First-principles data

Mo(N(CH3)2)4 adsorbed on Si-terminated tetragonal MoSi2(112) precovered with 3.6 N(CH3)2 per nm², simulation cell of 1.65 nm² in the surface plane | RPBE//rev-vdW-DF2 (remark: the same calculation in rev-vdW-DF2 missed its lab check on clean surfaces; an adsorbed state may be short-lived; it binds differently on the clean surface) | adsorption energy penalty vs. the clean surface (positive = weaker binding): 0.07 eV
CHOH adsorbed on Rh(211) precovered with 1.7 hfac per nm², 1.78 nm² cell, hfac: hexafluoroacetylacetonate | optB88-vdW//rev-vdW-DF2 (remark: the same calculation in rev-vdW-DF2 missed its lab check on clean surfaces; an adsorbed state may be short-lived; the search may have missed a lower arrangement of the layer; the clean surface's cell may differ in width) | adsorption energy penalty vs. the clean surface (positive = weaker binding): 0.04 eV
Al(CH3)2 adsorbed on Al-terminated θ-CuAl2(001) precovered with 2.2 acac per nm², 1.83 nm² cell, acac: acetylacetonate | optB88-vdW//rev-vdW-DF2 (remark: the same calculation in rev-vdW-DF2 missed its lab check on clean surfaces; the surface itself rearranges; the layer has a lower arrangement that the search missed; the clean surface's cell may differ in width) | adsorption energy penalty vs. the clean surface (positive = weaker binding): -0.27 eV
Ru(tmm)(CO)3 adsorbed on Ru(0001) precovered with 7.5 NH per nm², 1.59 nm² cell, tmm: trimethylenemethane | optB88-vdW//rev-vdW-DF2 (remark: the same calculation in rev-vdW-DF2 missed its lab check on clean surfaces; an adsorbed state may be short-lived) | adsorption energy penalty vs. the clean surface (positive = weaker binding): 0.82 eV
SiH4 adsorbed on Ni/Si-terminated NiSi(111) precovered with 1.9 acac per nm², 1.54 nm² cell, acac: acetylacetonate | r²SCAN+rVV10//rev-vdW-DF2 (remark: the same calculation in rev-vdW-DF2 missed its lab check on clean surfaces; the clean surface's cell may differ in width) | adsorption energy penalty vs. the clean surface (positive = weaker binding): -0.05 eV
NiCp adsorbed on Al/Ni-terminated NiAl(110) precovered with 2.4 Ni(Cp) per nm², simulation cell of 1.64 nm² in the surface plane | RPBE//rev-vdW-DF2 (remark: the same calculation in rev-vdW-DF2 missed its lab check on clean surfaces; the clean surface's cell may differ in width) | adsorption energy penalty vs. the clean surface (positive = weaker binding): 1.65 eV
SiH2Cl2 adsorbate on the Si termination of TiSi2(111) (C54 structure) with an existing chlorine adlayer of 10.3 atoms nm⁻², simulation cell of 1.36 nm² in the surface plane | r²SCAN+rVV10//rev-vdW-DF2 (remark: the same calculation in rev-vdW-DF2 missed its lab check on clean surfaces; the surface itself rearranges; the layer rearranges into a lower form than its reference; an adsorbed state may be short-lived; the layer has a lower arrangement that the search missed; may include a further rebuilding of the surface; it binds differently on the clean surface) | adsorption energy penalty vs. the clean surface (positive = weaker binding): 0.18 eV
HCHO* on CH-precovered Ir(111), 3.9 CH nm⁻², simulation cell of 1.03 nm² in the surface plane | optB88-vdW//rev-vdW-DF2 (remark: the same calculation in rev-vdW-DF2 missed its lab check on clean surfaces; an adsorbed state may be short-lived) | adsorption energy penalty vs. the clean surface (positive = weaker binding): 0.20 eV
N2H4 on Cp-precovered Mo(110) (2.3 Cp/nm²), simulation cell of 1.75 nm² in the surface plane | r²SCAN+rVV10//rev-vdW-DF2 (remark: the same calculation in rev-vdW-DF2 missed its lab check on clean surfaces; the clean surface's cell may differ in width) | adsorption energy penalty vs. the clean surface (positive = weaker binding): 0.51 eV
RuO4 adsorbed on Al-terminated RuAl(100) precovered with 4.7 C2H5 per nm², 1.07 nm² cell | optB88-vdW//rev-vdW-DF2 (remark: the same calculation in rev-vdW-DF2 missed its lab check on clean surfaces; the layer rearranges into a higher form than its reference, and a lower one may exist; the surface itself rearranges) | adsorption energy penalty vs. the clean surface (positive = weaker binding): 1.86 eV
Co(iPr-amd)2 adsorbed on Si-terminated CoSi2(111) precovered with 16.1 Si per nm², 1.49 nm² cell, iPr-amd: N,N'-diisopropylacetamidinate | rev-vdW-DF2 (remark: this method missed its lab check on clean surfaces; it binds differently on the clean surface) | adsorption energy penalty vs. the clean surface (positive = weaker binding): 1.04 eV
AlH3(N(CH3)3) adsorbed on Al/Sc-terminated Al3Sc(111) precovered with 16.4 Al per nm², 1.16 nm² cell | rev-vdW-DF2 (remark: this method missed its lab check on clean surfaces; the surface itself rearranges; an adsorbed state may be short-lived; it may split as it lands) | adsorption energy penalty vs. the clean surface (positive = weaker binding): 0.25 eV
Co(tmeda)Cl2 adsorbed on Co/Si-terminated CoSi(100) precovered with 14.1 Si per nm², 1.56 nm² cell, tmeda: tetramethylethylenediamine | RPBE//rev-vdW-DF2 (remark: the same calculation in rev-vdW-DF2 missed its lab check on clean surfaces; the surface itself rearranges; an adsorbed state may be short-lived; it binds differently on the clean surface) | adsorption energy penalty vs. the clean surface (positive = weaker binding): 1.10 eV